Calculated properties

revTPSS run on Sc5Al (space group P-62m) finished: density of states within about 0.2 eV of the Fermi level = 1.675 states/eV per atom